Compound	Symmetry	Functional	Density of states within about 0.4 eV of the Fermi level [states/eV per atom]
CaInB2O6	R-3	r²SCAN+SOC	0.443